Simulation summary

compound; symmetry; case; method; remark; result; experiment
La2ThIr3C3; Pmmm; -; r²SCAN; -; "density ρ 10.91 g/cm^3; energy relative to competing phases 67 meV atom⁻¹; crystal binding energy relative to isolated atoms 7.00 eV atom⁻¹; DOS at E_F 0.38 per eV per atom"; -
Li2ZnO2; P-3m1; no spin; r²SCAN; -; atomic volume 8.6 Å³/atom; -
NdPt3BeB; P-6m2; -; r2SCAN+rVV10; 4f levels left out; theoretical electronic band gap 0.00 eV; -
LaPt3B; P4mm; -; r²SCAN; -; atomic volume 16.8 Å³/atom; -
LiBeP; P4/nmm; -; HSE06; -; magnetic moment per atom 0.00 μB per atom; -
CaGeTe2; Pm; -; r2SCAN+rVV10; -; atomic volume 30.5 Å³/atom; -
CaC2; Immm; -; r2SCAN+rVV10; -; "density ρ 3.40 g/cm^3; energy relative to competing phases 324 meV atom⁻¹; crystal binding energy relative to isolated atoms 5.80 eV atom⁻¹; DOS at E_F 0.24 per eV per atom"; CaC2 (C11 tetragonal, I4/mmm): density = 2.22 g/cm³
KYAs2O7; C2; -; r2SCAN+rVV10; -; magnetic moment per atom 0.00 μB per atom; -